| crystal | space group | case | method | remark | smallest-magnitude principal value of the ⁶⁹Ga hyperfine tensor [MHz] | ⁶⁹Ga principal hyperfine coupling constant (second largest in magnitude) [MHz] | largest-magnitude principal value of the ⁶⁹Ga hyperfine tensor [MHz] |
|---|---|---|---|---|---|---|---|
| wurtzite GaN | P63mc | Hg on Ga's site, charge +1, spin 1, about Cs symmetry, nucleus: Ga with 4 N at 1.93 to 1.95 Å, 3.91 Å from the atom with the most spin, mean of 2 alike | HSE06 | the isotropic part lacks core polarization | -15.1 | -17.9 | -19.1 |
| cubic gallium monophosphide | - | zirconium replacing gallium (Zr_Ga), charge -1, spin 1, about Td symmetry, nucleus: Ga with 4 P at 2.33 to 2.37 Å, 3.91 Å from the atom with the most spin, mean of 12 alike | HSE06 | the isotropic part lacks core polarization | 113 | 113 | 118 |
| monoclinic gallium sesquioxide | - | potassium replacing gallium (K_Ga), charge +1, spin 3/2, on the Ga site with 4 O at a mean 1.84 Å, about C1 symmetry, nucleus: Ga with 6 O at 1.93 to 2.09 Å, 1.98 Å from the atom with the most spin | HSE06 | a lower, rearranged state exists; the isotropic part lacks core polarization | -28.3 | -28.6 | -28.8 |
| sapphire (aluminum(III) oxide) | - | gallium-nitrogen pair (Ga_Al–N_O), charge +2, spin 1/2, about C1 symmetry, nucleus: Ga with 5 O at 1.82 to 2.13 Å, part of the defect, 2.64 Å from the atom with the most spin | HSE06 | the isotropic part lacks core polarization | -39.2 | -44.6 | -45.7 |
| zincblende gallium monoarsenide | No. 216 | zirconium replacing gallium (Zr_Ga), charge 0, spin 1/2, about D2 symmetry, nucleus: Ga with 4 As at 2.45 Å, 8.03 Å from the atom with the most spin, mean of 4 alike | HSE06 | the isotropic part lacks core polarization | 4.43 | 4.49 | 4.99 |
| α-quartz SiO2 | P3221 | Ga on Si's site next to interstitial Na, charge +1, spin 1/2, about C1 symmetry, nucleus: Ga with 4 O at 1.75 to 1.97 Å, part of the defect, 1.97 Å from the atom with the most spin | HSE06 | HSE06, which gave the structure, may spread the hole too far; the isotropic part lacks core polarization | -59.1 | -59.7 | -63.6 |